## amorphous InGaZnO4 quenched at 270 K/ps, In atom (bonded to 6 O; 3.21 Å from the defect) at an O vacancy holding two H (charge +2; as one H on metal and a hydroxyl; the missing O was bonded to 1 In, 1 Ga and 2 Zn; nearest metals Ga at 1.8 Å, In at 2.1 Å, Zn at 2.4 Å, Zn at 2.5 Å and In at 3.5 Å)
HSE06 on r2SCAN geometries results
remark: such values missed their lab check, which had only other elements; a learned potential made the glass
¹¹⁵In nuclear quadrupole coupling constant (C_Q): -208 MHz